| formula | symmetry | theory | volume [Å³ per atom] |
|---|---|---|---|
| gallium aluminum arsenide GaAl₂As₃ | I4̄m2, no. 119 | PBE+D3(BJ) | 22.8 |